First-principles data

formula & symmetry & case & functional & remark & heat of formation [eV/atom] \\
\hline
Zr2LaNaO6 & #146 & - & DFT-LDA & doubtful: it includes the strain energy of another functional's geometry & -3.55 \\
HgCd7S6Se2 & P3m1 & - & PET-OMat-S (machine-learned potential) & - & -0.57 \\
Zn2AuPd5Ca8 & #42 & Fmm2 order with 50% unlike pairs & HSE06 hybrid DFT & doubtful: it includes the strain energy of another functional's geometry & -0.64 \\
ZnHg5Se5Te & #25 & - & r2SCAN meta-GGA & - & -0.30 \\
WGaLaO6 & #149 & - & r2SCAN meta-GGA & - & -2.74 \\
Hf5WZn2 & I4/mmm & - & PET-OMAD-S (machine-learned potential) & - & -0.03 \\
HfAuSiAs & P4/nmm & - & DFT-LDA & - & -0.47 \\
Ag3Cd & #63 & - & r2SCAN+D3(BJ) & doubtful: it includes the strain energy of another functional's geometry & -0.03 \\
Sn2CuNi & #11 & - & DFT (PBEsol) & - & -0.13 \\
Mg7CdS6Se2 & #156 & - & DFT-LDA & doubtful: it includes the strain energy of another functional's geometry & -1.33 \\
Ti2ZrPbO7 & #11 & - & r2SCAN+rVV10 & doubtful: it includes the strain energy of another functional's geometry & -3.14 \\
Mg4ZrTaFe2Rh8 & I4/mmm & - & r2SCAN meta-GGA & doubtful: it includes the strain energy of another functional's geometry & -0.60 \\
Ga6AuAg2Ni3Pd3 & #146 & - & DFT (PBEsol) & - & -0.32 \\
Li2Ba2AsBi & #40 & - & r2SCAN meta-GGA & doubtful: the cell isn't fully relaxed & -1.10 \\
PdMo & #221 & - & r2SCAN meta-GGA & - & 0.54 \\
Nb2HfSi3Ge3 & #5 & - & r2SCAN meta-GGA & - & -0.42 \\
La2C2N4O & #15 & - & r2SCAN+rVV10 & doubtful: it includes the strain energy of another functional's geometry & -1.58 \\
WSTe & #8 & - & rVV10 & - & -0.38 \\
MgSiB4 & #191 & - & r2SCAN+D3(BJ) & doubtful: it includes the strain energy of another functional's geometry & 0.17 \\
BaMg2Pd & Cmcm & - & PET-OMat-S (machine-learned potential) & - & -0.44 \\
Zn3Pd2Y & #191 & - & HSE06 hybrid DFT & - & -0.75 \\
Pd8Pt4Zr3Hf & #139 & - & GAM & - & -0.77 \\
Ba3Y2MoO9 & P-3m1 & - & r2SCAN meta-GGA & - & -3.24 \\
AlCuCoRu & #99 & - & rev-vdW-DF2 & doubtful: it includes the strain energy of another functional's geometry & -0.07 \\